Sr3Mg2(110) (P4/mmm, no. 123), t_film = 11.8 Å by PBEsol -> surface energy 0.50 J/m²
RuPt5Pd4(110) (P4/mmm, no. 123), t_film = 5.8 Å by PBEsol -> surface energy 2.27 J/m²
AuAg3(001) (Cmcm, no. 63), t_film = 4.7 Å by PBEsol -> surface energy 0.96 J/m²
beta-MoB(100), t_film = 7.8 Å by HSE06 (remark: doubtful: it includes the strain energy of another functional's geometry) -> surface energy 4.13 J/m²